DFT results

## low-density a-InGaZnO₄ model with ρ = 5.53 g·cm⁻³, In atom (bonded to 5 O; to 6 O without the defect; 2.29 Å from the defect) at an O vacancy (charge 0; the missing O was bonded to 3 In; nearest metals In at 1.8 Å, In at 2.3 Å, In at 2.3 Å, Ga at 3.6 Å and Zn at 3.6 Å)
r²SCAN results
remark: not checked against measurements; a learned potential made the glass; with the core hole its sign may differ
initial-state ΔBE(In 1s) vs. the In mean in the defect-free film: -0.10 eV
initial-state ΔBE(In 1s) vs. the same atom without the defect: 0.54 eV